DFT results

Compound & Space group & System & Method & Remark & Conduction-band effective mass [m_e] \\
\hline
CSiO$_4$ & F$\bar{4}$3m, No. 216 & - & PBE+rVV10L & - & 0.64 \\
MgZnSe$_2$ & R3m, No. 160 & - & DFT (PBE) & - & 0.13 \\
MgMnS$_2$ & R3m, No. 160 & - & DFT (PBEsol) & not the ground state & 2.76 \\
GaB$_2$N$_2$P & P3m1, No. 156 & - & r2SCAN meta-GGA & - & 0.31 \\
Sr$_2$TiGeO$_6$ & I4/m, No. 87 & on the lattice of Sr2TiPbO6 & DFT (PBEsol) & doubtful & 0.45 \\
ScInGa$_2$O$_6$ & R3, No. 146 & +2.4% biaxial strain in the (0001) plane & DFT (PBEsol) & - & 0.27 \\
PbSnO2 & P4mm & +2% uniaxial strain along [001], other dimensions held & PBE+D3(BJ) & - & 0.28 \\
AlGaO$_3$ & R32, No. 155 & - & revPBE & - & 0.29 \\